Calculated properties

| Crystal | Symmetry | Case | Functional | Remark | Result |
|---|---|---|---|---|---|
| HfNb3Si2C6 | P3m1 | - | MACE-MPA-0 (machine-learned potential) | - | heat of formation 0.0 eV atom⁻¹ |
| B12SiC | R3m, rhombohedral | - | rSCAN | - | electronic density of states near the Fermi level (within about 0.4 eV) 0.192 states/eV per atom |
| LaYInZn | F-43m | - | DFT (PBEsol) | without LO-TO splitting | highest phonon wavenumber at q = 0 (without LO–TO splitting) 136 cm^-1 |
| HfSn2S6 | R-3, rhombohedral | at p = 0.5 GPa | HSE06+D3(BJ) | - | V/N 22 Å³/atom |